Simulation summary

Q: What does DFT (r2SCAN) give for migration of the tin interstitial in cubic BN (boron nitride) (space group F-43m, #216) (path: the lowest for long-range travel, charge +2) (remark: a rival form or path lies close; not checked against measurements)?
A: The minimum eigenvalue of ΔP_ij = P_ij(saddle) − ⟨P_ij(ground state)⟩, averaged over orientations, P being the elastic dipole tensor (positive for expansion) is -37.1 eV, the intermediate principal value of the saddle-point elastic dipole tensor relative to the orientation-averaged ground state (positive = expansive) is 5.8 eV and the ΔP_max, largest principal elastic dipole of the transition state after subtracting the orientation-averaged ground-state dipole (positive for dilatation of the crystal) is 42.6 eV.

Q: What does TASK on r²SCAN+rVV10 geometries give for a (001)-oriented polar orthorhombic Hf0.5Zr0.5O2 film (space group Pca2_1) between two short-circuited RuAl(110) electrodes (8 cation planes thick, ordered alloy, CsCl-type RuAl strained to fit the film, abrupt single-domain model, polarization counted from cubic fluorite, with 1/2 O removed for each outermost cation at its top interface, polarized toward the top interface) (remark: the same calculation in HSE06 missed its lab check)?
A: The Φ_n (P pointing away from the interface) is 2.03 eV, the electron barrier Φ_e at the interface with positive bound polarization charge is 1.99 eV, the Φ_p (P pointing away from the interface) is 3.33 eV and the depth of the valence-band maximum below the electrode Fermi level (P toward the interface) is 3.37 eV.

Q: What does HSE06 on r²SCAN geometries give for an O atom (bonded to 3 Ga; 3.30 Å from the defect) (the higher in coupling of 2 such) at interstitial H (charge -1; as H on metal; nearest metals Ga at 1.6 Å, Ga at 2.8 Å, Ga at 2.9 Å, Ga at 3.0 Å and Ga at 3.2 Å) in amorphous Ga2O3 (remark: such values missed their lab check; a learned potential made the glass; usually not the lowest form at this charge)?
A: The ¹⁷O NMR quadrupolar coupling parameter C_Q is 6.26 MHz.

Q: What does rev-vdW-DF2//r²SCAN+rVV10 give for Si2Cl6 precursor or reactant on an unpassivated monoclinic HfO2(001) surface (coverage 0.95 per nm², reacted: split into Si2Cl4 (on O) and 2 × Cl (on Hf), 2 Si-Cl bonds opened) (remark: not checked against measurements; the surface is metastable, as it has a lower form; other products may be lower)?
A: The adsorption energy of the reacted state relative to the gas-phase molecule (negative if exothermic) is -4.26 eV.

Q: What does RPBE//rev-vdW-DF2 give for CH3C(CH2)CH3* → CH3C(CH2)CH2* + H* on the Al-terminated Ni2Al3(10-11) surface (remark: not checked against measurements)?
A: The ΔE_rxn (species adsorbed separately) is -0.05 eV.

Q: What does LAK on r²SCAN geometries give for an O atom (bonded to 4 Zn; 3.70 Å from the defect) at interstitial H (charge -1; as a hydroxyl; nearest metals Zn at 2.5 Å, Zn at 2.6 Å, Zn at 2.6 Å, Zn at 2.7 Å and In at 2.7 Å) in a-In-Zn-O (cation ratio In:Zn = 1:5) (remark: such values missed their lab check; a learned potential made the glass; it may ionize in a larger cell; metals trap two of the electrons, and in HSE06 such forms are almost never as stable as charge +1; includes a lasting rearrangement of the glass)?
A: The ¹⁷O NMR quadrupolar coupling parameter C_Q is -1.81 MHz.

Q: What does LAK on r²SCAN geometries give for an O atom (neighbours Ga at 1.83 Å (which has 4 O), Zn at 1.98 Å (5 O), In at 2.12 Å (5 O); 3.23 Å from the defect) at an O vacancy holding one H (charge 0; as H on metal; the missing O was bonded to 1 In, 1 Ga and 1 Zn; nearest metals In at 1.9 Å, Ga at 1.9 Å, Zn at 2.3 Å, Ga at 3.5 Å and Ga at 3.7 Å) in amorphous In-Ga-Zn oxide (In:Ga:Zn = 1:4:1) (remark: a learned potential made the glass; it may ionize in a larger cell; this form is never the stable one in HSE06)?
A: The N_s↑ − N_s↓ in the atom's PAW sphere is 0.007 electrons and the p spin population ρ_p inside the atom's PAW sphere is 0.034 electrons.

Q: What does r²SCAN+rVV10 give for hexafluorobutadiene adsorbed on bare bixbyite Y2O3(111) (coverage 0.52 per nm², intact) (remark: at best metastable, as a reacted form is lower in r2SCAN+rVV10)?
A: The shortest C_ads–Y_surf bond distance is 2.57 Å, the shortest F_ads–Y_surf bond distance is 2.40 Å, the shortest C_ads–O_surf bond distance is 1.32 Å, the largest change in C-C bond length on adsorption is 0.182 Å and the largest change in carbon-fluorine bond length on adsorption is 0.181 Å.

Q: What does HSE06-D3(BJ) on r²SCAN+rVV10 geometries give for single-layer GaSe-structured InS atop a polar single layer of α-In2Se3-structured In2S3 (1×1 on 1×1 cells, the polar layer strained to fit, the polar layer's dipole towards GaSe-type InS, which lies on its fourfold side) (remark: not checked against measurements)?
A: The V(top vacuum) − V(bottom vacuum) is 1.693 V.

Q: What does rev-vdW-DF2 give for *CHCHCHCCH + *O → *CHCCHCHC + *OH on Cu(111) (remark: this method missed its lab check)?
A: The activation barrier with respect to the separately adsorbed reactants is 0.98 eV.

Task: estimate the r²SCAN+rVV10 result for a free-standing rutile (P42/mnm) GeO2(110) slab with 6 cation layers (2×1 cell, bare) (remark: not checked against measurements).
Answer: distance between cation planes 1 and 2, counting inward from the surface (average of top and bottom faces) 3.137 Å, distance between cation planes 2 and 3, counting inward from the surface (average of top and bottom faces) 3.121 Å and distance between cation planes 3 and 4, counting inward from the surface (average of top and bottom faces) 3.106 Å

Q: What does LAK with a full core hole on r²SCAN geometries give for the mean spectrum of 8 random O atoms in amorphous Ga-Zn oxide (Ga:Zn = 1:1) (defect-free, quenched sample 5, 1 eV broadening, energy scale calibrated to ZnO's measured peak) (remark: not checked against measurements; a learned potential made the glass)?
A: The σ_abs at the only O K-edge peak is 1.01 Mb.

Task: estimate the r²SCAN ΔSCF on r²SCAN+rVV10 geometries result for a C atom (bonded to 3 H and Pt; one of 3 alike) of intact adsorbed Pt(MeCp)Me3 on clean Ru(0001) surface (coverage 0.99 per nm²) (remark: its lab check passed, but had no case like this; partly dissociated, with a bond stretched by over 18%; at best metastable, as a reacted form is lower).
Answer: binding energy of the C 1s photoemission line (zero at the Fermi level, calibrated using one measured line) 283.26 eV

Q: What does PBEsol ΔSCF on r²SCAN+rVV10 geometries give for a surface Pd atom (bonded to 9 Pd, and to W of the adsorbate; 0.1 Å above the adsorbate-free surface's top heavy atom; one of 2 alike) beside the adsorbed product of the step WCl5 → WCl4* + Cl* on clean Pd(111) surface (coverage 0.95 per nm²) (remark: its lab check passed, but had no case like this; the product may have lower forms)?
A: The binding energy of the Pd 3d5/2 photoemission line (zero at the Fermi level, calibrated using one measured line) is 334.98 eV and the Pd 3d5/2 chemical shift referenced to the substrate's own Pd 3d5/2 line is -0.10 eV.

Task: estimate the DFT (r2SCAN) result for Be_Ga at the As-core Lomer edge dislocation in cubic GaAs (gallium monoarsenide) (space group F-43m, #216) (Burgers vector 1/2⟨110⟩, line along ⟨110⟩, glide plane (001), core structure: 5/7 ring, one defect per 16.0 Å of line) (remark: the crystal between the cell's cores is strongly sheared).
Answer: d_NN(Be), bulk, q = -1 2.29 Å and q_Löwdin(Be), bulk, defect charge -1 1.36 e

Q: What does r²SCAN+rVV10 give for the etch step (*Ge)2(*GeH)Ge(NH2) + HF(g) → (*Ge)2GeF(NH2) + *GeH2 (HF breaking the Ge-Ge dimer bond) on germanium (100) surface in the 2×1 reconstruction with one hydrogen atom at each end of every dimer (1.28 nm² cell) (remark: its k-points omit Γ, so the gap may be too wide)?
A: The position of the slab's highest filled level prior to reaction, with the vacuum level set to zero is -4.74 eV and the position of the slab's lowest empty level prior to reaction, with the vacuum level set to zero is -3.35 eV.

Task: estimate the r²SCAN+rVV10 result for anatase TiO2 with 4 P for Ti and 1 Ti vacancy in 16 formula units (lowest arrangement found, stress-free, space group P1) (remark: not checked against measurements).
Answer: ⟨Ti–X⟩ bond length 1.905 Å, smallest nearest-neighbor distance around Ti 1.764 Å, effective co-ordination number of titanium 5, maximum displacement of titanium atoms from their ideal sites 0.60 Å, ⟨P–X⟩ bond length 1.535 Å and smallest nearest-neighbor distance around P 1.482 Å

Q: What does DD-r²SCAN give for a platinum atom occupying an aluminum lattice site (Pt_Al) in wurtzite aluminium nitride (space group P6_3mc, #186) (net spin 2 μB at charge -1 and 1 μB at charge -2) (remark: such values missed their lab check)?
A: The lattice relaxation energy in charge state -1, starting from the relaxed structure of charge state -2 is 0.91 eV, the dimensionless Huang–Rhys coupling constant S for the defect relaxing in charge state -1 from its charge -2 geometry is 45, the effective phonon energy at charge -1, -1/-2 configuration coordinate is 17 meV, the lattice relaxation energy in charge state -2, starting from the relaxed structure of charge state -1 is 0.79 eV, the dimensionless Huang–Rhys coupling constant S for the defect relaxing in charge state -2 from its charge -1 geometry is 37 and the effective phonon energy at charge -2, -1/-2 configuration coordinate is 17 meV.

Task: estimate the r²SCAN+rVV10 result for AlMe2(OiPr) adsorbed on GaN(0001), with OH on three in four of the top Ga atoms and H2O on the rest (coverage 0.95 per nm², intact) (remark: the slab has an unscreened polarization field; the surface is metastable, as it has a lower form; at best metastable, as a reacted form is lower in r2SCAN+rVV10).
Answer: shortest Al_ads–O_surf bond distance 1.85 Å, shortest O_ads–H_surf bond distance 1.09 Å, H-bond distance (shortest), adsorbate O-H donor, H···O acceptor 1.33 Å, largest change in aluminum-oxygen bond length on adsorption 0.136 Å, largest change in carbon-oxygen bond length on adsorption 0.036 Å and largest change in aluminum-carbon bond length on adsorption 0.022 Å

Task: estimate the rev-vdW-DF2 result for an ordered monolayer of the sulfonic acid C6H6O3S (R-SO3H → RSO3* + ½ H2, R = phenyl) on bare Ir(111) surface (remark: this kind of calculation missed its lab check).
Answer: coverage Γ of lowest E per molecule (tested at 3.93, 4.49 and 5.24) 5.24 molecules/nm²

Task: estimate the one-shot HSE06 on r²SCAN+rVV10 orbitals and geometries result for an unsupported 6-cation-layer ZrO2 (-111) slab cleaved from the monoclinic P21/c phase (bare, doped with 2 Nd for Zr and 1 O vacancy per 44 Å² cell, dopants in the second cation layer) (remark: not checked against measurements; includes a move of the O vacancy to the surface).
Answer: neodymium dissolution energy (hexagonal Nd2O3 in, monoclinic ZrO2 out) 0.239 eV per Nd

Q: What does DFT (r2SCAN) give for a-SiOₓ, x = 1.75, with a single In interstitial (charge 0, mean over cells' lowest sites) (remark: not checked against measurements; the glass is a bond-switching model)?
A: The E_sol (ref. bulk In) is 1.90 eV and the E_sol (ref. free In atom) is -0.50 eV.

Task: estimate the r²SCAN on HSE06 geometries result for the carbon–calcium complex (C_O–Ca_Al) in alpha-aluminum(III) oxide (charge -1, spin 1, about C1 symmetry) (remark: such values missed their lab check; not corrected for spin contamination; values under 150 MHz may be the supercell's).
Answer: ZFS parameter D (spin-spin only) 23127 MHz and unsigned ZFS E value (electron spin dipolar term only) 108 MHz

Task: estimate the r²SCAN-D4/SMD//B3LYP-D4 result for Si–N bond cleavage by aqueous OH⁻ in the silicon nitride cluster model SiF3-N(SiH3)2 (2 further explicit waters, etchant at 1 mol/L, associative path) (remark: this method missed its lab check; ωB97M-V's Si-N barriers are far below those from measured etch rates).
Answer: ΔG‡ at 25 °C (maximum rise in G from the reactants or any prior minimum) 68.1 kJ mol⁻¹ and log10 of the pseudo-first-order Eyring rate constant per bond in s⁻¹ at 25 °C and 1 mol/L etchant 0.9

Task: estimate the rev-vdW-DF2 result for SiHF2 on Si/Ti-terminated Ti5Si3(0001) (remark: the program warned about an electronic state).
Answer: net QTAIM charge on the adsorbate -0.82 e, adsorption-induced work function change at a coverage of one adsorbate per 1.44 nm² 0.27 eV and largest harmonic frequency of the adsorbed species 1665 cm^-1

Task: estimate the DFT (LDA) result for monoclinic (P21/c) Hf0.75Zr0.25O2 with Ga on 6.25% of the cation sites and compensating vacancies on 1.56% of the O sites (stress-free, one quasi-random Hf23Zr7Ga2O63 cell) (remark: not checked against measurements).
Answer: E − E_Pca2_1 -42.3 meV per formula unit

Task: estimate the PBEsol on HSE06 geometries result for the silver–sodium complex (Ag_Zn–Na_Zn) in zincite (zinc monoxide) (charge -1, spin 1/2, about Cs symmetry) (remark: sensitive to the k-mesh).
Answer: total silver spin population 0.33 electrons, total sodium spin population 0.00 electrons, total oxygen spin population 0.60 electrons and total zinc spin population 0.07 electrons

Q: What does PBEsol on rescaled r²SCAN geometries give for a free-standing 1.13 nm thick (112) film of NbAs (space group I41md) (10 atomic layers, unlike faces with the top one Nb-terminated, with 3.2 O atoms/nm² adsorbed in an ordered layer on the top face) (remark: not checked against measurements)?
A: The energy of adsorption per oxygen atom from 1/2 O2, negative when bound, neglecting zero-point vibrations is -4.36 eV.

Q: What does r²SCAN+rVV10 give for an unsupported 6-cation-layer Hf0.5Zr0.5O2 (-111) slab cleaved from the monoclinic P21/c phase (Hf and Zr in alternate planes, bare, doped with 1 Be for Hf and 1 O vacancy per 44 Å² cell, dopants in the middle layers) (remark: not checked against measurements; the k-mesh can miss a band edge)?
A: The ionisation potential referenced to the higher of the two faces' vacuum levels is 6.82 eV, the E_vac − E_VBM at the surface with the lower E_vac is 6.49 eV, the electron affinity of the surface with the higher vacuum level is 3.42 eV, the lower-vacuum-level-side electron affinity is 3.09 eV and the calculated electronic band gap (counting any surface states) is 3.40 eV.

Q: What does hybrid DFT (HSE06) give for the fluorine–phosphorus complex (F_O–P_Si) in sinoite (disilicon dinitride oxide) (in its lowest form at each charge) (remark: not checked against measurements)?
A: The ε(0/-2) − E_VBM at ΔV/V = -1.5% (hydrostatic) is 5.310 eV, the ε(0/-2) − E_VBM at ΔV/V = +1.5% (hydrostatic) is 5.171 eV, the thermodynamic transition level ε(0/-2) relative to the valence band maximum under -2% biaxial strain in the (001) plane is 5.344 eV, the thermodynamic transition level ε(0/-2) relative to the valence band maximum under +2% biaxial strain in the (001) plane is 5.163 eV, the ε(0/-2) − E_VBM under [100] uniaxial stress at -1% strain is 5.263 eV and the ε(0/-2) − E_VBM under [100] uniaxial stress at +1% strain is 5.210 eV.

Task: estimate the RPBE//r²SCAN+rVV10 result for the removal of one surface atom as SiCl3(g) on pristine (2×2) adatom–rest-atom Si(111) slab after HCl adsorption at 5.9 per nm² (1.53 nm² cell) (remark: not checked against measurements; a rebuilt layer, which a real surface needn't reach; an upper bound).
Answer: E_removal (easiest site found, any ligands from the surface) 2.12 eV

Task: estimate the harmonic transition-state theory on RPBE//rev-vdW-DF2 result for *H2O2 + *Cl → *OOH + *HCl on Co(0001) (remark: only an estimate, as no saddle converged; a reactant or product has no intact minimum).
Answer: log10 of the forward rate coefficient in s⁻¹ per surface site at 200 °C, for unit coverages of the reactants -1.8, log10 of the forward rate coefficient in s⁻¹ per surface site at 300 °C, for unit coverages of the reactants 0.8 and log10 of the forward rate coefficient in s⁻¹ per surface site at 400 °C, for unit coverages of the reactants 2.6